First-principles data

Compound & Space group & System & Method & Remark & Result \\
\hline
Sc$_6$PtSe$_5$ & C2/m, #12 & (010) surface, t$_{film}$ = 11.5 Å & hybrid DFT (HSE06) & - & electron affinity χ 2.83 eV \\
Mg$_2$Pd$_3$AuZn$_{10}$ & Cm, #8 & - & DFT-PBEsol & - & formation enthalpy -0.30 eV/atom \\
CsSc3Cu2Te6 & C2/m & - & SCAN+rVV10 & - & calculated widest gap in the density of states around E$_F$ 0.253 eV; calculated E$_{LUMO}$ − E$_{HOMO}$ 0.253 eV \\
Sc3Rh & Pnma & - & PET-OMAD-S (machine-learned potential) & - & formation enthalpy -0.52 eV/atom \\
BaSr$_2$Mg$_2$In$_2$ & R$\bar{3}$m, #166 & (11$\bar{2}$0) surface, t$_{film}$ = 10.4 Å & DFT (r2SCAN) & - & γ$_{surf}$ 0.65 J/m² \\
La$_2$Ir$_2$Cu & C2/m, #12 & - & HISS & - & mean density of states in a window of roughly ±0.4 eV centred on E$_F$ 0.428 states/eV per atom \\
MgBiO3 & R3 & Na substituting for Mg (site 2 of 2), 1 in 8 & DD-r2SCANH & doubtful & calculated widest gap in the density of states around E$_F$ 1.653 eV \\
ordered Sn$_{0.25}$Ge$_{0.75}$Se$_{0.25}$Te$_{0.75}$ & R3m, #160 & neutral V$_{\mathrm{Te}}$ (next to 6 Ge), pure-element reservoirs, 32-atom supercell & DFT (LDA) & doubtful: it includes the strain energy of another functional's geometry & formation energy E$_f$ 3.03 eV \\
Bi2SO6 & C2/c & (001) surface, 15.6 Å film & hybrid DFT (HSE06) & - & calculated E$_g$ (direct) 4.539 eV \\
Bi$_2$Si$_3$O$_9$ & P6$_3$/m, #176 & - & DFT (LDA) & doubtful: it includes the strain energy of another functional's geometry & formation enthalpy -2.56 eV/atom \\
NiCu$_3$Ru$_5$ & Imm2, #44 & - & DFT-PBEsol & - & mean density of states in a window of roughly ±0.4 eV centred on E$_F$ 0.944 states/eV per atom; NiCu$_8$–NiRu$_8$ mixing energy (I4/mmm endmembers as reference) 121.1 meV atom⁻¹ \\
strontium zinc oxide & Pna2$_1$, #33 & (100) surface, t$_{film}$ = 9.4 Å & PBEsol+U & doubtful: it includes the strain energy of another functional's geometry & γ$_{surf}$ 0.72 J/m² \\
K$_2$SnZrSe$_4$ & P2/m, #10 & neutral V$_{\mathrm{Se}}$ (next to 3 K, 1 Sn and 2 Zr), pure-element reservoirs, 32-atom supercell & vdW-DF2 & doubtful: it includes the strain energy of another functional's geometry & formation energy E$_f$ 3.16 eV \\
BaAg$_2$Sn$_2$ & I4/mmm, #139 & (100) surface, t$_{film}$ = 7.2 Å & PET-MAD-S 1.6 (machine-learned potential) & - & γ$_{surf}$ 0.76 J/m² \\
Ga$_2$Al$_2$NP$_3$ & P3m1, #156 & neutral P$_{\mathrm{Ga}}$ (next to 1 N), 32-atom supercell & DFT (r2SCAN) & - & largest displacement of a host atom 0.270 Å \\
WFe$_2$Al & P4/mmm, #123 & Sn$_{\mathrm{Al}}$, 1 out of 8 & rVV10 & - & mean density of states in a window of roughly ±0.4 eV centred on E$_F$ 0.838 states/eV per atom; DOS spin polarization near E$_F$ 48.35 %; total spin magnetic moment of the cell 8.763 Bohr magnetons; maximum site-projected spin moment 0.706 Bohr magnetons \\
Na2LiCoH6 & P-3m1 & neutral Co-on-Li antisite, 60-atom cell & hybrid DFT (HSE06) & - & mean outward relaxation of the nearest neighbours around the defect -0.069 Å; largest displacement of a host atom 0.083 Å \\
NaInGe$_2$O$_6$ & C2/c, #15 & neutral V$_{\mathrm{O}}$ (3-fold site), 40-atom supercell & DFT (r2SCAN) & - & calculated widest gap in the density of states around E$_F$ 2.845 eV; calculated E$_{LUMO}$ − E$_{HOMO}$ 2.845 eV \\
Zr$_2$IrP & P2$_1$/m, #11 & (010) surface, t$_{film}$ = 3.8 Å & r2SCAN+rVV10 & doubtful: it includes the strain energy of another functional's geometry & γ$_{surf}$ 2.14 J/m² \\
HfZrVN$_3$ & Imm2, #44 & - & DFT (r2SCAN) & - & unit-cell parameter a 3.195 Å; lattice parameter b 4.469 Å; length of lattice vector c 9.408 Å; crystal density 8.968 g/cc; average nearest-neighbour interatomic distance 2.216 Å; shortest interatomic distance d$_{min}$ 2.190 Å \\
CaPb$_2$Te$_3$ & - & (010)-oriented film, thickness ≈ 10 Å, Ba substituted for the outermost Ca & WC & - & E$_{vac}$ − E$_{VBM}$ 4.11 eV \\
LaGe$_2$NbO$_8$ & I$\bar{4}$, #82 & Sr$_{\mathrm{La}}$, 1 out of 4 & hybrid DFT (HSE06) & - & calculated widest gap in the density of states around E$_F$ 4.020 eV; calculated E$_{LUMO}$ − E$_{HOMO}$ 0.000 eV \\
HfNiGe & F$\bar{4}$3m, #216 & - & DFT-PBEsol & - & reciprocal of the direction-averaged inverse hole effective mass 0.534 m0; Voigt–Reuss–Hill shear modulus 89.81 GPa; Hill Young's modulus E$_H$ 226.5 GPa; single-crystal elastic constant C11 272.1 GPa; single-crystal elastic constant C12 100.6 GPa \\
Pd$_5$SnGe & P4/mmm, #123 & - & DFT (r2SCAN) & - & unit-cell parameter a 4.015 Å; length of lattice vector c 6.989 Å \\